Computed values

Crystal & Symmetry & Case & Functional & Calculated lowest direct bandgap [eV] \\
\hline
monoclinic AlGa$_4$N$_3$P$_2$ (1 0 0) & C2, No. 5 & slab thickness = 3.8 Å & HSE06 & 0.543 \\